Computed values

crystal, method, remark, "log10 of the backward rate constant in s⁻¹ (300 °C, per site at unit coverages)"
*Ir(CH2CHCH2)3 + *H → *Ir(CH2CHCH2)2 + *CH3CHCH2 on the mixed Al/Ir-terminated IrAl(110) surface, harmonic transition-state theory on RPBE//rev-vdW-DF2, "a bond is so stretched that an adsorbate may be little more than its pieces; only an estimate, as no saddle converged", -10.6